| compound | symmetry | theory | remark | maximum zone-center phonon frequency (no LO-TO splitting) [cm^-1] |
|---|---|---|---|---|
| orthorhombic Cd3 Se1 Te2 | Pmm2, #25 | r²SCAN | without LO-TO splitting | 183 |
| He | Pm-3n | SevenNet-l3i5+D3(BJ) (machine-learned potential) | without LO-TO splitting | 247 |